MgIrIn (P4$_2$/mmc, No. 131) was studied in DFT-r2SCAN, where its mean atomic volume equals 20.4 Å3/atom.
The (211) surface of Lu2Mn2O7 (Fd-3m) was studied in r2SCAN+U, where its VBM depth below vacuum equals 5.60 eV.
Ni$_2$InO$_4$ (Fd$\bar{3}$m, No. 227) was studied in DFT-r2SCAN, where its largest atom-resolved magnetic moment equals 1.32 Bohr magnetons, its J$_s$ equals 0.46 T, its abs(P(E$_F$)) equals 100 % and its lowest energy among non-FM spin configurations, referenced to FM equals 10 meV per magnetic atom.
NaCoPtO$_4$ (Pmmn, No. 59) was studied in DFT-HSE06, where its highest Γ-point phonon frequency without LO–TO splitting (HSE06) equals 669 cm^-1, its band strength A of the most intense infrared absorption with the HSE06 hybrid functional equals 842 km/mol per formula unit, its total IR intensity per unit volume (HSE06) equals 39.29 km/mol per Å³, its fraction of the total IR intensity in the strongest line (HSE06) equals 26 % and its strongest IR-active phonon frequency from the HSE06 hybrid functional equals 612 cm^-1.
RbGaSb$_4$ (Pnma, No. 62) was studied in r2SCAN+rVV10, where its mean atomic volume equals 33.7 Å3/atom.
TlAl$_2$As$_3$ (Cc, No. 9) (wavelength: 630, thickness: 600, diameter: 10, bias: 0.5, gap: HSE06, bands: semilocal) was studied in HSE06, with r2SCAN's spin-orbit correction, where its calculated band gap energy E$_g$ of the photodiode material equals 1.28 eV.
Within DFT-PBEsol, Li$_2$Y$_2$MgHfZr$_3$N$_8$ (P3m1, No. 156) is found to have a crystallographic density D$_x$ of 6.57 g/cc, a decomposition energy ΔE$_d$ (compound minus competing phases) of 18 meV per atom and a D(E$_F$) of 0.13 per eV per atom.
ordered W$_{0.25}$Mo$_{0.75}$Te$_2$ (R3m, No. 160) was studied in r2SCAN+rVV10, where its G equals 27 GPa and its Young's modulus equals 66 GPa.
CaTc$_2$Zn$_3$ (P6/mmm, No. 191) was studied in DFT-PBEsol, where its mean atomic volume equals 16.5 Å3/atom.
Within r2SCAN+U, AgMnVO$_4$ (Pnma, No. 62) is found to have a magnetization M of 0.00 μB per atom.
K$_8$Ni$_3$H$_{12}$Br$_2$ (Pm$\bar{3}$m, No. 221) was studied in DFT-r2SCAN, where its magnetization M equals 0.00 μB per atom.
Within DFT-HSE06, La$_2$YTa$_3$O$_{12}$ (C2/c, No. 15) is found to have a calculated energy gap including spin-orbit interaction of 5.70 eV.
LiCu$_2$Si$_3$P$_3$S$_3$ (P3$_1$, No. 144) was studied in r2SCAN+rVV10, where its mean atomic volume equals 17.8 Å3/atom.
Within DFT-r2SCAN, MoTeO$_6$ (R$\bar{3}$, No. 148) (remark: without LO-TO splitting) is found to have a highest optical phonon frequency at Γ of 935 cm^-1.
Within DD-r2SCANH with spin-orbit coupling, Hg3V2O6 (P-1) is found to have a calculated E$_g$ of 2.32 eV.
Within r2SCAN+rVV10, HgH$_2$PO$_4$ (P2$_1$/c, No. 14) is found to have a G of 12 GPa and a Young's modulus of 32 GPa.
Within DFT-r2SCAN, Nb$_{10}$C$_7$ (C2/m, No. 12) is found to have a G of 137 GPa and a Young's modulus of 345 GPa.
Within DFT-r2SCAN, RhBe$_2$ (I4/mmm, No. 139) is found to have an E$_{form}$ of -0.54 eV per atom.
InGe$_2$P (Pmn2$_1$, No. 31) was studied in r2SCAN+rVV10, where its bulk modulus K equals 70 GPa.
Within linear response in r2SCAN, ZrTa5C5 (C2/m) is found to have an electron-phonon coupling strength of 0.46.
Within r2SCAN+rVV10, ordered Mg$_{0.25}$Zn$_{0.75}$Sb (P2$_1$, No. 4) is found to have a magnetization M of 0.00 μB per atom.
Within DFT-HSE06, MgGe$_4$Se$_5$ (R$\bar{3}$m, No. 166) is found to have a calculated direct band gap of 0.54 eV.
Within DFT-r2SCAN, BeAl$_2$SiO$_6$ (I4$_1$/amd, No. 141) (temperature: 300) is found to have a r2SCAN-BTE phonon thermal conductivity at 300 K, maximised over all directions of 44.22 W/(m K), an isotopically pure average lattice thermal conductivity at 300 K (r2SCAN, BTE) of 38.10 W/(m K), a r2SCAN BTE 4ph share of heat-carrying phonon scattering at T = 300 K of 1.7 %, a phonon mean free path at 50% cumulative lattice thermal conductivity at 300 K (BTE, r2SCAN) of 90.0 nm, a r2SCAN-BTE κ$_l$ ∥ a at 300 K of 44.22 W/(m K) and a κ$_L$ along b at 300 K (r2SCAN, phonon BTE) of 44.22 W/(m K).
Within r2SCAN, with independent particles, Zr$_4$C$_3$Cl$_2$ (P$\bar{3}$m1, No. 164) (gap: HSE06, wavelength: 193, period: 100, width: 30, height: 150) is found to have an optical constant n of the film at a wavelength of 193 nm of 2.19 and an extinction coefficient κ of the film at a wavelength of 193 nm of 1.36.
Within DFT-PBEsol, Pt$_3$Ga$_2$ (R$\bar{3}$c, No. 167) is found to have a magnetization M of 0.00 μB per atom.
Within DFT-r2SCAN, V$_2$Mo$_2$O$_{11}$ (R$\bar{3}$m, No. 166) is found to have an electronic dielectric permittivity ε$_{el}$ (r2SCAN meta-GGA) of 7.39.
Within r2SCAN+D4, SiSe (Cmc21) is found to have a r2SCAN-BTE κ$_l$ ∥ a at 300 K of 15.09 W/(m K), a κ$_L$ along b at 300 K (r2SCAN, phonon BTE) of 1.14 W/(m K), a lattice contribution to the c-axis thermal conductivity at 300 K from Boltzmann transport theory at the r2SCAN level of 13.92 W/(m K), a r2SCAN BTE 4ph share of heat-carrying phonon scattering at T = 300 K of 16.5 %, a phonon mean free path at 50% cumulative lattice thermal conductivity at 300 K (BTE, r2SCAN) of 21.9 nm and an isotopically pure average lattice thermal conductivity at 300 K (r2SCAN, BTE) of 10.41 W/(m K).
Within DFT-HSE06, VWReSe3S3 (P63) is found to have a calculated direct band gap of 1.29 eV and a calculated energy gap including spin-orbit interaction of 1.22 eV.
Ti2GeO6 (Pbcn) (temperature: 300) was studied in DFT-HSE06, where its lattice contribution to the thermal conductivity at 300 K, maximum over all directions (Boltzmann transport, HSE06) equals 8.24 W/(m K), its isotopically pure mean κ$_L$ at 300 K (HSE06, BTE) equals 7.17 W/(m K), its four-phonon scattering fraction for heat-carrying phonons at 300 K (BTE, HSE06) equals 6.3 %, its HSE06 BTE mean free path Λ$_{50}$ at 50% thermal conductivity accumulation at 300 K equals 47.4 nm, its lattice thermal conductivity κ$_a$ at 300 K (Boltzmann transport, HSE06 hybrid functional) equals 6.76 W/(m K) and its lattice thermal conductivity along the b axis at 300 K from the Boltzmann transport equation with HSE06 equals 6.25 W/(m K).
Hg$_3$Be$_4$Te$_7$ (C2, No. 5) (carriers: both) was studied in HSE06 with spin-orbit coupling where it matters, where its conduction-band effective mass equals 0.42 m_e.
Within r2SCAN's bands fitted to HSE06's (with spin-orbit coupling), CaLa2C6 (P21/c) (temperature: 900, bands: hse06, carriers: electrons, doping: 19) is found to have a HSE06+SOC band gap of the bands used of 2.21 eV.
BaSr$_5$Zn$_6$(CN$_2$)$_{12}$ (C222, No. 21) was studied in HSEsol, where its calculated energy gap including spin-orbit interaction equals 4.85 eV, its crystallographic density D$_x$ equals 3.95 g/cc and its decomposition energy ΔE$_d$ (compound minus competing phases) equals 48 meV per atom.